Simulation summary

We ran PBEsol on the band of the antisymmetric Si-C stretch of CH3 bonded to Si (mixed with the motion of the slab's own bonds; rock of CH3 bonded to Si; 2 modes per cell) at the reacting site before the step O-SiMe3* + AlMe3 → O-AlMe2* + SiMe4 (earlier: SiMe3(NMe2) binds at O-H and loses NMe2 as HNMe2) on α-cristobalite SiO$_{2}$(101) surface with 4.9 single silanol groups per nm² (1.6 nm² surface cell) (remark: not checked against measurements; less sure, as it couples to atoms that were held; rough, from few k-points) and found that its sum of the two in-plane components of the infrared intensity per cell is 260 km/mol.